We ran rev-vdW-DF2 on ScOs2C (Immm) and found that its density is 12.65 g/cm³ and its states at Fermi level is 0.593 per eV per atom. We ran r2SCAN meta-GGA on an O₃W(201̄) slab (C2, no. 5) and found that its surface energy is 0.53 J/m2. When GePbTe₂ (R3m, no. 160) is calculated with r²SCAN+rVV10, the static dielectric constant is 191.7. When ordered Hg₀.₁₂₅Cd₀.₈₇₅S₂ (R3̄, no. 148) (temperature: 900, bands: hse06, carriers: electrons, doping: 19) is calculated with derived from AMSET without the carriers' screening of phonons (r²SCAN's bands fitted to HSE06's, with spin-orbit coupling), and from the phonons' Boltzmann equation (r²SCAN+rVV10), the peak figure of merit with electrons at 900 K for the lattice scaled from 300 K is 0.33.